the reaction Ru(cyclo[CCHCHCHCHCH])(chd)* → Ru(chd)* + cyclo[CCHCHCHCHCH]* on Al-terminated RuAl(100), chd: 1,3-cyclohexadiene by RPBE//rev-vdW-DF2 (remark: the saddle has no imaginary mode on a rigid slab) -> forward activation barrier from the adsorbed reactant 0.93 eV
dissociation of adsorbed MoCl4 into adsorbed MoCl3 and Cl on Cl-precovered Mo(110) (5.3 Cl atoms per nm²), 1.12 nm² surface supercell by r2SCAN+rVV10//rev-vdW-DF2 (remark: the same calculation in rev-vdW-DF2 missed its lab check on clean surfaces' barriers; the layer rearranges into a higher form than its reference, and a lower one may exist; it may split as it lands; further bonds break past the saddle) -> forward activation barrier from the adsorbed reactant 0.88 eV